First-principles data

(Ga, Mo) co-doped rutile TiO2 with 2 Ga and 1 Mo on Ti sites in 16 formula units, lowest-energy configuration found, zero stress, Fmm2, ideal rutile axes a ≤ b; DFT-LDA (remark: the same calculation in r2SCAN+rVV10 missed its lab check; functionals disagree on whether it's polar; the cell is polar, so this may be a frozen ferroelectric's response; undoped rutile TiO2 comes out much too soft); frequency of the soft mode polarized along a: 23 1/cm; soft-mode frequency ω_s in the b direction: 23 1/cm; soft phonon frequency for polarization along c: 77 1/cm; soft-mode dielectric strength normalised to the sum over all polar phonons (E ∥ a): 0.62; soft-mode share of the b-axis lattice permittivity: 0.62; ratio of the soft-mode dielectric strength to the ionic permittivity along c: 0.21